{"compound": "hexagonal CsSn2AsBr2", "space_group": "P-6m2, hexagonal", "method": "GGA-PBEsol", "isotropic shear modulus μ (Hill approximation) [GPa]": 12.30, "VRH Young's modulus [GPa]": 32.53, "C11 [GPa]": 37.31, "C12 [GPa]": 22.59, "C13 [GPa]": 25.27, "C33 [GPa]": 63.52}
{"compound": "half-Heusler HfNiSi", "method": "HSE", "calculated band gap Eg [eV]": 0.89}